formula, space group, system, method, result
K2Hg3Sn2F12, C2/m, "gap: HSE06, wavelength: 589, thickness: 500", "an independent-particle absorption spectrum (r2SCAN, shifted to HSE06's gap)", calculated absorption onset relative to the band gap 0.13 eV; n(589 nm) 1.89; birefringence Δn at 589 nm 0.594
NaNbI₂Cl₆, P1̄, "gap: HSE06, wavelength: 620, thickness: 500", "an independent-particle absorption spectrum (r2SCAN, shifted to HSE06's gap)", calculated absorption onset relative to the band gap 0.09 eV; variation of the optical absorption onset with polarisation 0.37 eV; absorption coefficient at 620 nm 2.96 per μm; theoretical maximum solar cell efficiency for a film 500 nm thick 23.2 %; n(620 nm) 2.59; birefringence Δn at 620 nm 0.739
RbAuS, Cmcm, "gap: HSE06, wavelength: 589, thickness: 500", "an independent-particle absorption spectrum (r2SCAN+rVV10, shifted to HSE06's gap)", calculated absorption onset relative to the band gap 0.55 eV; variation of the optical absorption onset with polarisation 0.28 eV; absorption coefficient at 589 nm 0.00 per μm; theoretical maximum solar cell efficiency for a film 500 nm thick 1.9 %; n(589 nm) 2.27; birefringence Δn at 589 nm 0.450
AlTiO₃I, R3̄, -, "an independent-particle absorption spectrum (r2SCAN, shifted to G0W0's gap)", calculated absorption onset relative to the band gap 0.11 eV
Cs₂NaGaP₂, Ibam, "gap: HSE06, wavelength: 589, thickness: 500", "an independent-particle absorption spectrum (r2SCAN, shifted to HSE06's gap)", calculated absorption onset relative to the band gap 0.22 eV; variation of the optical absorption onset with polarisation 0.33 eV; absorption coefficient at 589 nm 0.00 per μm; theoretical maximum solar cell efficiency for a film 500 nm thick 13.6 %; n(589 nm) 2.84; birefringence Δn at 589 nm 0.271
BaCuInSe₃, Cmcm, "gap: HSE06, wavelength: 589, thickness: 500", "an independent-particle absorption spectrum (r2SCAN, shifted to HSE06's gap)", calculated absorption onset relative to the band gap 0.10 eV; n(589 nm) 3.19; birefringence Δn at 589 nm 0.618
Ca(OH)F, P2₁3, "gap: HSE06, wavelength: 193, thickness: 500", "an independent-particle absorption spectrum (r2SCAN, shifted to HSE06's gap)", calculated absorption onset relative to the band gap 0.03 eV; n(193 nm) 1.67; birefringence Δn at 193 nm 0.000
AgNbMoO₆, P4̄2₁m, "gap: HSE06, wavelength: 589, thickness: 500", "an independent-particle absorption spectrum (r2SCAN, shifted to HSE06's gap)", calculated absorption onset relative to the band gap 0.24 eV; n(589 nm) 2.53; birefringence Δn at 589 nm 0.088
Ba₂HfS₄, I4/mmm, -, "an independent-particle absorption spectrum (r2SCAN, shifted to r2SCAN+rVV10's gap)", calculated absorption onset relative to the band gap 0.29 eV
TlI₃ (thallium triiodide), C2/m, "gap: HSE06, wavelength: 589, thickness: 500", "an independent-particle absorption spectrum (r2SCAN+rVV10, shifted to HSE06's gap)", calculated absorption onset relative to the band gap 0.27 eV; variation of the optical absorption onset with polarisation 0.22 eV; theoretical maximum solar cell efficiency for a film 500 nm thick 23.3 %; birefringence Δn at 589 nm 3.922
Ca4N2S, Fd-3m, "gap: own, wavelength: 589, thickness: 500", DFT-r2SCAN, calculated absorption onset relative to the band gap 0.94 eV; calculated Kane energy at the minimum direct band gap 0.00 eV; n(589 nm) 2.36; birefringence Δn at 589 nm 0.000
KHgScS₃, P2₁/m, "gap: HSE06, wavelength: 589, thickness: 500", "an independent-particle absorption spectrum (r2SCAN+rVV10, shifted to HSE06's gap)", calculated absorption onset relative to the band gap 0.51 eV; variation of the optical absorption onset with polarisation 0.18 eV
CsLuF₄, P2₁/c, "gap: own, wavelength: 589, thickness: 500", DFT-r2SCAN, calculated absorption onset relative to the band gap 0.42 eV; calculated Kane energy at the minimum direct band gap 0.29 eV; variation of the optical absorption onset with polarisation 0.06 eV; absorption coefficient at 589 nm 0.00 per μm; theoretical maximum solar cell efficiency for a film 500 nm thick 0.0 %; n(589 nm) 1.53
NaTaTe2, P63/mmc, -, "an independent-particle absorption spectrum (r2SCAN+rVV10, shifted to G0W0's gap)", calculated absorption onset relative to the band gap 0.35 eV
GaSbO₄ (gallium antimonate), Cmmm, "gap: HSE06, wavelength: 589, thickness: 500", "an independent-particle absorption spectrum (r2SCAN, shifted to HSE06's gap)", calculated absorption onset relative to the band gap 0.75 eV; variation of the optical absorption onset with polarisation 0.77 eV; absorption coefficient at 589 nm 0.00 per μm; theoretical maximum solar cell efficiency for a film 500 nm thick 0.3 %; n(589 nm) 1.97; birefringence Δn at 589 nm 0.087